[HSE06 ΔSCF on r²SCAN+rVV10 geometries] bare β-Ga2O3 (010) surface, surface Ga atom (bonded to 3 O, and to N of the adsorbate; 0.2 Å below the adsorbate-free surface's top heavy atom; one of 3 alike) beside intact adsorbed Hf(NMe2)4, coverage 0.73 per nm² (remark: its lab check passed, but had no case like this; the surface is metastable, as it has a lower form; partly dissociated, with a bond stretched by over 18%; its calibration, in a metal, may not carry over; a bond of the surface opens): BE(Ga 2p3/2) relative to E_vac of the surface prior to adsorption (single-line experimental calibration) = 1123.05 eV